First-principles data

[B2GP-PLYP-D3(BJ)//ωB97X-D3(BJ)] the gas-phase dissociative ionization e⁻ + WHCl → WH⁺ + Cl + 2 e⁻ (remark: not checked against measurements): thermodynamic threshold energy at 0 K = 12.34 eV